Q: What does r2SCAN+rVV10 give for monolayer BiITe stacked on monolayer MoTe<sub>2</sub>?
A: The interfacial binding energy (E<sub>b</sub>) is 14.2 meV Å⁻², the separation between the two sheets is 3.76 Å and the interface dipole (ID) is 0.0279 eV.